DFT results

hexagonal IrScSn (space group P6$_3$/mmc) | r2SCAN meta-GGA | average atomic basin volume of scandium from Bader analysis 10.8 Å^3 | average atomic basin volume of iridium from Bader analysis 25.4 Å^3 | average atomic basin volume of tin from Bader analysis 19.3 Å^3
monoclinic Ag$_2$Au$_3$Ga (space group C2/c) | r2SCAN meta-GGA | average interband ε₂ between 800 and 2500 nm 45
monoclinic N$_4$SmTbY$_2$ (space group P2/m) | r2SCAN meta-GGA | shortest Y–N distance 2.45 Å | shortest Tb–N distance 2.48 Å | shortest Sm–N distance 2.49 Å
PdSO3 (space group P21/m) | r2SCAN+rVV10 | Pd 4d PDOS per atom integrated over occupied states 8.8 | occupied Pd 4d band centre relative to the VBM -1.91 eV | S 3p PDOS per atom integrated over occupied states 1.9 | occupied S 3p band centre relative to the VBM -7.48 eV | O 2p PDOS per atom integrated over occupied states 4.8 | occupied O 2p band centre relative to the VBM -4.41 eV
monoclinic HgI$_4$KNa (space group P2$_1$/m) | r2SCAN+rVV10 | E$_f$ -1.01 eV per atom
hexagonal Al$_3$CuSc$_2$ (space group P6$_3$/mmc) | r2SCAN meta-GGA | Sc 3d projected DOS at the Fermi level (states/eV per Sc atom) 1.22 | Cu 3d projected DOS at the Fermi level (states/eV per Cu atom) 0.12 | Al 3p projected DOS at the Fermi level (states/eV per Al atom) 0.24
calcium-ferrite-type CaCo$_2$O$_4$ | r2SCAN+U | conduction-band effective mass along a 3.3 mₑ | electron effective mass along [001] 3.8 mₑ | electron mass parallel to the b-axis 3.9 mₑ
monoclinic Bi$_5$Cu$_4$S$_{10}$ (space group C2/m) | r2SCAN meta-GGA | Bi 6s projected DOS at the Fermi level (states/eV per Bi atom) 0.025 | Bi 6p projected DOS at the Fermi level (states/eV per Bi atom) 0.049 | Cu 3d projected DOS at the Fermi level (states/eV per Cu atom) 0.74 | S 3p projected DOS at the Fermi level (states/eV per S atom) 0.36
tetragonal TeY$_5$Zn$_2$ (space group I4/mcm) | r2SCAN meta-GGA | average Y Bader charge 1.25 e | average Zn Bader charge -2.09 e | average Te Bader charge -1.81 e
orthorhombic GaMgSr$_3$ (space group Cmcm) | r2SCAN meta-GGA | rigidity modulus 14.4 GPa | Young's modulus of elasticity 35.1 GPa | Poisson ratio (ν) 0.22 | calculated density 3.22 g/cm³ | K 20.5 GPa | universal elastic anisotropy index 0.32
NaCl-type BiPu | r2SCAN+rVV10 | ε$_2$^inter(3 eV) 10 | ε$_2$^inter(5 eV) 9.6
triclinic Cl$_8$H$_2$NaRe (space group P$\bar{1}$) | r2SCAN+rVV10 shifted to the HSE06 gap | n (λ = 589 nm, E at 24° to a) 1.93 | refractive index n at 21° from [010] (λ = 589 nm) 2.07 | principal index of refraction at λ = 589 nm with vibration direction 29° from c 2.22
orthorhombic AlCu$_2$Ga$_2$ (space group Pmmn) | r2SCAN meta-GGA | absorption cross section per unit volume of a small sphere in water from 400 to 700 nm 8.5 μm²/μm³ | absorption cross section per unit volume of a small sphere in water from 700 to 1350 nm 3.5 μm²/μm³
monoclinic Cl$_8$Ga$_2$Sr (space group P2/c) | r2SCAN+rVV10 | shortest Ga–Cl distance 2.18 Å | shortest Sr–Cl distance 3.00 Å
rhombohedral AlCo$_3$Ge$_3$Ni (space group R3) | r2SCAN meta-GGA | maximum ρλ over the transport axes 155 ×10⁻¹⁶ Ω m²
orthorhombic Cu$_4$Dy$_3$Sn$_4$ (space group Immm) | r2SCAN meta-GGA | average atomic basin volume of dysprosium from Bader analysis 17.7 Å^3 | average atomic basin volume of copper from Bader analysis 16.2 Å^3 | average atomic basin volume of tin from Bader analysis 26.6 Å^3
Ba2CrH6 (space group Fm-3m) | r2SCAN meta-GGA | perceptual lightness L* 32 | color coordinate a* -11 | b* -3 | chroma (C*$_{ab}$) 12
rhombohedral BeS (space group R3m) | r2SCAN meta-GGA | in-plane (ab) electron effective mass 0.40 mₑ | electron effective mass along [001] 21 mₑ
orthorhombic AgCl$_2$Cs$_2$F$_2$ (space group Cmce) | r2SCAN+rVV10 | electron effective mass for density of states calculations 6.9 mₑ | effective DOS N$_c$ (T = 300 K) 4.5e+20 per cm³ | splitting between the lowest CB and the next like-spin CB 0.00 eV | energy of the opposite-spin conduction band minimum above the CBM 3.73 eV | effective mass (holes) 5.5 mₑ | density of states effective mass of holes 7.9 mₑ
HoHg (space group Pm-3m) | r2SCAN meta-GGA | shortest Ho–Hg distance 3.18 Å
orthorhombic Au$_3$La$_4$Ni (space group Pmm2) | r2SCAN meta-GGA | reflectance at 450 nm 48 % | reflectance at 550 nm 56 % | reflectance at 633 nm 60 % | reflectance at 650 nm 61 %
BaRhPt2Ga4 (space group R-3m) | r2SCAN meta-GGA | maximum ρλ over the transport axes 34.6 ×10⁻¹⁶ Ω m²
monoclinic LiNa$_3$NiO$_6$Te (space group C2) | r2SCAN+U shifted to the HSE06 gap | threshold energy for direct absorption of 1 per micrometer 4.87 eV | calculated onset–gap separation (E$_{onset}$ − E$_{gap}$) 0.83 eV | threshold energy for direct absorption of 10 per micrometer 5.31 eV | absorption coefficient at 589 nm from direct transitions 0.00 per μm | theoretical maximum power conversion efficiency of a 0.5 μm thick solar cell from direct absorption 0.0 %
Sr2Bi2O2Te3 (space group C2/m) | r2SCAN+rVV10 | elastic stiffness C46 -1.4 GPa
cubic In$_7$IrO$_8$Ta (space group F$\bar{4}$3m) | r2SCAN meta-GGA | rigidity modulus 46.9 GPa | Young's modulus of elasticity 124 GPa | Poisson ratio (ν) 0.32 | calculated density 7.81 g/cm³ | K 113 GPa | universal elastic anisotropy index 0.59
rhombohedral O$_8$Rb$_3$Ru$_2$ (space group R$\bar{3}$m) | r2SCAN meta-GGA | cell volume per atom 18.5 Å³ per atom
orthorhombic Hf$_3$Mo$_2$Pd (space group Cmmm) | r2SCAN meta-GGA | real part ε$_1$ of the complex permittivity for 633 nm light -2.7 | imaginary permittivity ε″ at 633 nm 18
Cs3YAc2S6 (space group C2/m) | r2SCAN+rVV10 | EFG V$_{zz}$ (Y) 1.63 ×10²¹ V/m² | EFG asymmetry parameter η at the Y site 0.14 | EFG V$_{zz}$ (Ac) 18.1 ×10²¹ V/m² | EFG asymmetry parameter η at the Ac site 0.03
HfNb2C3 (space group P-3m1) | r2SCAN meta-GGA | ε$_2$^inter(0.5 eV) 36 | ε$_2$^inter(0.75 eV) 55 | ε$_2$^inter(1 eV) 26 | ε$_2$^inter(1.25 eV) 19 | ε$_2$^inter(1.5 eV) 12 | ε$_2$^inter(2 eV) 8.0
PuSn2I6 (space group C2/m) | r2SCAN+rVV10 | electronic DOS at the Fermi energy 0.14 per eV per atom
WPt2Zn (space group P4/mmm) | r2SCAN meta-GGA | Fermi-level density of states g(E$_F$) in the presence of SOC 0.46 per eV per atom | cohesive energy with SOC 5.23 eV per atom
Sc4Rh2PdAg (space group R-3m) | r2SCAN meta-GGA | position of the reflectivity dip 490 nm | dip reflectivity R$_{dip}$ 29 %